Simulation summary

formula; space group; system; functional; remark; result
an N dangling bond (backed by three Ga) near the interface of Si3N4 on GaN(1-100); -; 1.1 Å into the GaN from interface 2; TASK; "one site in one model; the same calculation in HSE06 failed its lab check on Si and SiC"; thermodynamic charge transition level ε(0/-1) referenced to the GaN valence band maximum 1.04 eV
atomic P adsorbed on Al/Cu-terminated θ-CuAl2(101); -; -; optB88-vdW//rev-vdW-DF2; the same calculation in rev-vdW-DF2 missed its lab check; formation energy referenced to gas-phase PH3 and H2 -0.75 eV
Ge; No. 227; Bi_Ge at the perfect screw dislocation, Burgers vector 1/2⟨110⟩, line along ⟨110⟩, core structure: glide set, reconstructed with a double period, one defect per 16.1 Å of line; r2SCAN; "this method missed its lab check in Si; the clean core has a lower form, which was corrected for; the clean dislocation would itself be charged"; E_bind to the dislocation, positive when bound, EF at 48% of Eg from the valence band maximum, q_core = 0 and q_bulk = +1 0.44 eV
gas-phase oxidative addition Rh(EtCp) + H2S → RhH(EtCp)(SH); -; -; PBE0-D3(BJ)//ωB97X-D3(BJ); the same calculation in ωB97M-V missed its lab check on transition metals' reaction enthalpies; H(products) − H(reactants) at 298 K -212.1 kJ mol⁻¹
an N vacancy near the interface of Si3N4 on the polar faces of Al0.25Ga0.75N; -; 1.4 Å into the amorphous Si3N4 from interface 2, the N face, (000-1), of Al0.25Ga0.75N against Si3N4, total charge +1, reaction: the N vacancy + H2 → 2 H on its cations; HISS + transition-state theory with a kT/h prefactor; "one path at one site in one model; the bonds that change differ from those named; not checked against measurements"; "decadic logarithm of the ZPVE-corrected rate constant of the reverse reaction in s⁻¹ at 125 °C -3.5; decadic logarithm of the ZPVE-corrected rate constant of the reverse reaction in s⁻¹ at 400 °C 3.4"
α-cristobalite SiO2(101) with 4.9 single silanols per nm²; -; band of the symmetric Hf-Cl stretch of Cl bonded to Hf (one mode per cell) at the reacting site after the step Zn-O-H* + HfCl4 → Zn-O-HfCl3* + HCl (earlier: ZnMe2 binds at O-H and loses Me as CH4, then H2O replaces the grafted group's Me with OH, releasing CH4), 1.6 nm² cell; rev-vdW-DF2; the product may have lower forms; mean bond distance of the stretching bonds 2.345 Å
bare Cu(111); -; "O atom (bonded to C; one of 6 alike) of intact adsorbed dicobalt hexacarbonyl tert-butylacetylene, coverage 0.67 per nm²"; r2SCAN on r2SCAN+rVV10 geometries; partly dissociated, with a bond stretched by over 18%; "Bader charge on O in the ground state -1.16 e; O Bader charge (core-hole state, incl. hole charge) -0.75 e; Bader electron gain ΔN of the adsorbate in response to core ionization (overestimates the transferred charge) 0.84; difference between the highest and lowest initial-state O 1s shifts of like atoms 0.44 eV"
tetragonal O3SrTi; -; Ti-site Co (Co_Ti), charge -1, spin 2, about C1 symmetry, nucleus: O with 1 Ti at 1.87 Å, 1 Co at 2.01 Å and 4 Sr at 2.68 to 2.80 Å, 2.01 Å from the atom with the most spin, mean of 4 alike; r2SCAN on HSE06 geometries; "the ground state is unsure; some of the distortion may be the host's own"; "¹⁷O quadrupole coupling constant -1.65 MHz; local spin population from Voronoi analysis 0.090 electrons"
hydroxylated α-Al2O3(0001), with 15.3 bridging OH per nm²; -; "C atom (in a molecule with no bond to the surface; bonded to H, C and 2 Co) of intact adsorbed dicobalt hexacarbonyl tert-butylacetylene, coverage 0.73 per nm²"; PBEsol ΔSCF on r2SCAN+rVV10 geometries; its lab check passed, but had no case like this; EB(C 1s) (adsorbate-free surface E_vac = 0, calibrated to one experimental line) 289.13 eV
ordered In0.25Al0.75As; No. 215; B interstitial (B_i), ordered phase of the alloy; r2SCAN with HSE06 band edges; "a charge may not be stable; a lower state may be missing"; "(3+/+) charge transition level above the VBM 0.09 eV; (3+/+) charge transition level below the CBM 2.06 eV"
amorphous GaZnO_x (Ga/Zn = 1/1); -; "O atom (bonded to 1 Ga and 3 Zn; 3.60 Å from the defect) at an O vacancy (charge 0; the missing O was bonded to 2 Ga and 1 Zn; nearest metals Ga at 1.2 Å, Ga at 1.7 Å, Zn at 2.7 Å, Ga at 3.1 Å and Zn at 3.3 Å)"; LAK on r2SCAN geometries; "such values missed their lab check; a learned potential made the glass"; oxygen-17 quadrupolar coupling C_Q -3.51 MHz
Mg-Si co-doped h-BN-like AlN (8.33% Mg, 8.33% Si of cation sites), constrained to be planar; -; -2% biaxial strain relative to the wurtzite phase's (0001) plane, one Al40Mg4Si4N48 SQS cell; r2SCAN+rVV10; not checked against measurements; relative energy (wurtzite film = 0) 581.5 meV per formula unit
hexagonal La2O3; No. 164; Si–O defect pair (Si_La–O_i), charge +2, spin 1/2, about Cs symmetry, nucleus: O with 4 La at 2.34 to 2.41 Å and 1 O at 2.58 Å, 2.58 Å from the atom with the most spin; r2SCAN on HSE06 geometries; in a test radical the isotropic part was over 25% off the all-electron value; "¹⁷O isotropic hyperfine coupling constant -8.36 MHz; electron–nuclear dipolar coupling constant T for ¹⁷O (A∥ = A_iso + 2T) -7.65 MHz"
tetragonal (P42/nmc) HfO2 with La on 6.25% of the cation sites and H on 3.12% of the anion sites; -; stress-free, one quasi-random Hf30La2O62H2 cell; r2SCAN+rVV10; the tetragonal cell is distorted, and is tetragonal only on average; "average Z*_Born(La) 4.23 e; average Z*_Born(Hf) 5.24 e; average Z*_Born(O) -2.64 e; average Z*_Born(H) -0.96 e"
N3Nb4; No. 139; diffusion of interstitial Cl, kick-out path with Cl replacing lattice N, fastest axis [001], Cl2 pressure of 1 bar, dilute limit, compound formation neglected; PBEsol + harmonic transition-state theory on rescaled r2SCAN geometries and vibrations; "not checked against measurements; the small cell strains the saddle, raising its energy; a lower path may have been missed"; "log10 permeability in atoms/(m·s) at 100 °C -69.4; log10 permeability in atoms/(m·s) at 400 °C -30.5; log10 permeability in atoms/(m·s) at 800 °C -12.4"
the aqueous cleavage of the Si-N bond of SiF2-NH in the ring SiF2NH(SiH2NH)3 (a cluster model of silicon nitride) by water (helped by H3PO4); -; 3 further explicit waters, etchant at 1 mol/L, associative path; B3LYP-D4/C-PCM; "this method missed its lab check; ωB97M-V's Si-N barriers are far below those from measured etch rates"; increase in Gibbs energy at 25 °C across the pair of points setting the barrier in ωB97M-V 68.2 kJ mol⁻¹
a-Hf0.5Zr0.5O2-coated a-SiO2; -; "O atom (bonded to 3 Zr at 2.00 to 2.22 Å; 2.2 Å from the defect's centre; 5.2 Å into the amorphous Hf0.5Zr0.5O2 from the interface) at an O vacancy (charge -2; 5.6 Å into the amorphous Hf0.5Zr0.5O2 from the interface) in a stack"; HSE06 ΔSCF; "atoms' shifts narrowly missed their lab check; one small model of the interface; includes a wider rearrangement of the stack"; O 1s binding energy shift relative to the average inside the defect-free amorphous Hf0.5Zr0.5O2 -0.64 eV
Al3Pt2; No. 164; freestanding 1.17 nm thick membrane with (10-10) surface orientation, made, thickness 10 atomic layers, two Al-terminated surfaces, T = 300 K, I ∥ [1-210], resolved by atomic-sphere weights; r2SCAN; -; "relative contribution of atomic layer 1 from the top (aluminum) to the ballistic conductance 3.0 %; G_layer/G_total (ballistic, layer 2 from the top, Al/Pt) 12.3 %; G_layer/G_total (ballistic, layer 3 from the top, Al/Pt) 14.1 %; relative contribution of atomic layer 4 from the top (aluminum) to the ballistic conductance 1.7 %; G_layer/G_total (ballistic, layer 5 from the top, Al/Pt) 18.9 %"
interstitial oxygen near the interface between amorphous HfO2 and the underlying amorphous Al2O3; -; d = 5.8 Å from interface 1 into a-HfO2, first shell: 3 Hf / 1 O (charge +2), 4 Hf (charge -2); r2SCAN; "one site in one model; the glass itself may hold the carrier; the same calculation in HSE06 missed its lab check"; Fermi level above the amorphous HfO2 VBM at which charge states +2 and 0 have equal formation energy 0.25 eV
IrSi; Pnma; free-standing 3.14 nm thick (001) film, 40 atomic layers, both faces Si-terminated and cut 0.89 Å above the next Ir layer; r2SCAN; -; "optimized spacing between layers 1 and 2, counted from the top surface 0.786 Å; optimized spacing between layers 2 and 3, counted from the top surface 0.441 Å; optimized spacing between layers 3 and 4, counted from the top surface 0.949 Å"
AsGa; No. 216; Au substituting for Ga at the Ga-core 60° perfect dislocation, Burgers vector 1/2⟨110⟩, line along ⟨110⟩, glide plane (111), core structure: glide set, with a 5/7 ring and a single period, one defect per 16.0 Å of line; dielectric-dependent r2SCAN hybrid on r2SCAN geometries; "the same calculation in r2SCAN missed its lab check in Si; includes the potential of a charged line, which depends on the cell"; Eb to the dislocation (Eb > 0 attractive), EF at midgap, q_core = -2, q_bulk = -1 1.60 eV
bare CoSi2(111), ending in a Si-Co-Si trilayer; -; ordered monolayer of the thiol C8H18S (R-SH → RS* + ½ H2, R = octyl), areal density 4.1 nm⁻², 2-molecule supercell; rev-vdW-DF2; not checked against measurements; "grafting energy per molecule from the vapour onto the ungrafted surface (favourable when negative) -1.90 eV; energy change per unit area on reaction of the gas with the uncoated surface (negative if energy is released) -7.8 eV/nm²; substrate workfunction (WF) before SAM deposition 5.32 eV"
W; No. 229; molybdenum as a solute on the (110) face, unreconstructed vicinal (5 4 -1) surface, steps along [1-11], terrace width 11.6 Å, one Mo per 8.2 Å of step length, Mo substituting for a surface-layer W atom in the middle of the terrace; PBEsol; -; "Δz above the unrelaxed top layer of the terrace -0.06 Å; shortest Mo-W interatomic distance 2.68 Å"
surface reaction CpH(ads) → Cp(ads) + H(ads) on Ti5Si3(0001) with Si/Ti termination; -; -; r2SCAN+rVV10//rev-vdW-DF2; "the same calculation in rev-vdW-DF2 missed its lab check; run without spin, with rev-vdW-DF2's change with spin added; the program warned about an electronic state"; "activation energy (Ea) relative to the adsorbed reactant state 0.58 eV; transition-state energy referenced to the vapor-phase reactant -1.80 eV"
first transition state in the aqueous cleavage of the Si-N bond of SiCl(OH)2-NHSiH3 (a cluster model of nitride with leftover Cl) by H2F3⁻; -; "3 further explicit waters, etchant at 1 mol/L, associative path; at this point: Si-F forms and H transfer"; B3LYP-D4/C-PCM; -; "distance between the central Si and the leaving N 1.702 Å; imag. freq. (abs. value) 169 cm^-1; d(Si–F) of the forming bond 2.300 Å; bond angle between the attacking and departing groups 79 degrees"
4H-CSi; No. 186; Si-site B (B_Si), 2b site, CN = 4 (C), d_avg = 1.89 Å; r2SCAN; -; "shortest B–C bond length, q = 0 1.66 Å; B dopant offset from the lattice site at q = 0 0.30 Å"
O vacancy in amorphous In–Sn–Zn–O with a cation ratio In:Sn:Zn of 4:1:1; -; site-averaged value; HISS + transition-state theory with r2SCAN prefactors; "a learned potential made the glass; not checked against measurements; leaves out hops that are too fast for the theory, which lowers the mean"; "log10 of the vacancy hop rate (s⁻¹), lowest-barrier hop, charge state +2, 100 °C 2.4; log10 of the vacancy hop rate (s⁻¹), lowest-barrier hop, charge state +2, 250 °C 5.5; log10 of the vacancy hop rate (s⁻¹), lowest-barrier hop, charge state +2, 400 °C 7.2"
monoclinic O2Zr; No. 14; La–Nb defect pair (La_Zr–Nb_Zr), charge -1, spin 1/2, about C1 symmetry, nucleus: Zr with 7 O at 2.06 to 2.27 Å, 3.4 Å from the atom with the most spin; PBEsol on HSE06 geometries; not checked against measurements; quadrupole interaction constant eQV_zz/h for zirconium-91 -22.7 MHz
the reaction CH3CH2OH* → CH3CH2O* + H* on Rh(111) precovered with 1.9 (MeCp) per nm²; -; 1.57 nm² cell; rev-vdW-DF2; "this method missed its lab check on clean surfaces' barriers; it binds differently on the clean surface; the clean surface's cell may differ in width"; transition-state energy relative to that on the clean surface, both referenced to the gas phase -0.07 eV
gaseous RuO2Br2; -; name: dibromodioxoruthenium; binary-encounter-Bethe (BEB) theory on G0W0 levels//ωB97X-D3(BJ); not checked against measurements; "peak total electron-impact ionisation cross-section 15.6 Å²; electron energy at the ionization cross section maximum 75 eV"
rutile GeO2; No. 136; B interstitial (B_i), charge state +3; r2SCAN; -; "B–O interatomic distance (4 closest O neighbours) 1.49 Å; B–O bond-stretching force constant (4 nearest O neighbours) 10.0 eV/Å²"
clean In2O3(111) (bixbyite, space group Ia-3); -; Mo atom (bonded to 2 O and 2 Cl, and to O of the surface) of intact adsorbed MoO2Cl2, adsorbate coverage of 0.56 per nm²; r2SCAN on r2SCAN+rVV10 geometries; at best metastable, as a reacted form is lower; Bader charge on Mo in the ground state 2.54 e